DFT results

Q: What does DD-RSH-CAM give for MgAg$_2$GeS$_4$ (I$\bar{4}$, tetragonal) (lattice parameters set to MgAg$_2$SnS$_4$ values)?
A: The calculated smallest direct gap is 2.738 eV.

Q: What does HISS give for WMo2Se2Te4 (P3m1) (+1% biaxial strain in the (0001) plane)?
A: The calculated smallest direct gap is 0.715 eV.

Q: What does CAM-B3LYP give for mercury(II) cyanamide (P2$_1$/c, monoclinic) (-1.5% equibiaxial strain in (010))?
A: The calculated smallest direct gap is 6.397 eV.

Task: estimate the hybrid DFT (HSE06) result for ZnBeSe$_2$ (I$\bar{4}$2d, tetragonal).
Answer: calculated smallest direct gap 3.608 eV

Q: What does hybrid DFT (HSE06) give for Al$_3$P$_2$N (P$\bar{4}$m2, tetragonal)?
A: The calculated smallest direct gap is 2.663 eV.

Experimentally, AlP (zincblende, F-43m) has a smallest direct gap of 3.63 eV (4 K, optical).
Task: estimate the hybrid DFT (HSE06) result for 2H-aluminum phosphide.
Answer: calculated smallest direct gap 3.244 eV

Task: estimate the hybrid DFT (HSE06) result for HgBiOSe (C2, monoclinic) (lattice parameters set to HgBiOS values).
Answer: calculated smallest direct gap 2.237 eV

Q: What does hybrid DFT (HSE06) give for rhombohedral CoAlO3 (R-3, #148) (using the TiAlO3 cell parameters)?
A: The calculated smallest direct gap is 4.128 eV.

Q: What does HLE17 give for CdHgSe$_2$ (R3m, rhombohedral)?
A: The calculated smallest direct gap is 0.477 eV.

Task: estimate the r2SCAN-L result for germanium disulfide (Fdd2, orthorhombic) (+1.6% axial strain in the [010] direction).
Answer: calculated smallest direct gap 2.653 eV

Task: estimate the DD-r2SCANH result for Bi$_2$VSbO$_8$ (I$\bar{4}$, tetragonal) (at 10 gigapascals).
Answer: calculated smallest direct gap 3.640 eV

Q: What does DFT (PBEsol) give for Be$_2$PN$_3$ (Cmc2$_1$, orthorhombic) (+1.5% axial strain in the [001] direction)?
A: The calculated smallest direct gap is 4.893 eV.

Q: What does MGGAC give for Hf$_2$SnSe$_6$ (P$\bar{3}$m1, trigonal) (+1.5% equibiaxial strain in (0001), other strain components zero)?
A: The calculated smallest direct gap is 1.938 eV.

Q: What does r2SCAN0 give for InAl2As2Sb (Pm)?
A: The calculated smallest direct gap is 1.787 eV.

Task: estimate the hybrid DFT (HSE06) result for MgCd$_5$S$_2$Te$_4$ (P3m1, trigonal) (at 6 gigapascals).
Answer: calculated smallest direct gap 1.133 eV

Task: estimate the DFT (r2SCAN) result for KAgZn$_3$O$_4$ (Cm, monoclinic) (+0.8% equibiaxial strain in (010)).
Answer: calculated smallest direct gap 0.723 eV

Q: What does hybrid DFT (HSE06) give for wolframite indium tantalate (+1% axial strain in the [010] direction)?
A: The calculated smallest direct gap is 5.534 eV.

Q: What does evGW0@PBEsol give for Cu$_2$In$_2$SO$_3$ (Cm, monoclinic)?
A: The calculated smallest direct gap is 1.464 eV.

Q: What does r2SCAN+SOC give for GaAl$_4$Sb$_3$As$_2$ (R3m, rhombohedral) (remark: doubtful: the gap is so narrow that the bands may be crossed or inverted)?
A: The calculated smallest direct gap is 0.063 eV.

In experiments on CuI (sphalerite, F-43m), the band gap is 2.95 eV (298 K, direct).
Task: estimate the HSE06+D3(BJ) result for copper(I) iodide (Cmme, orthorhombic).
Answer: calculated smallest direct gap 2.929 eV

Q: What does hybrid DFT (HSE06) give for FrK4Br5 (Immm)?
A: The calculated smallest direct gap is 5.230 eV.

Task: estimate the PBE0 result for rhombohedral KZn2BO3Cl2 (R32, rhombohedral) (biaxially strained by +1.5% in the (0001) plane).
Answer: calculated smallest direct gap 6.616 eV, energy relative to the unstrained cell 3.211 meV/atom and mean in-plane stress, positive in tension 1.640 GPa

Q: What does DFT-LDA give for HfSn$_2$S$_6$ (R$\bar{3}$, rhombohedral)?
A: The calculated smallest direct gap is 0.837 eV.

Q: What does PBEsol+SOC give for NaAlSbH (R3m, rhombohedral)?
A: The calculated smallest direct gap is 1.807 eV.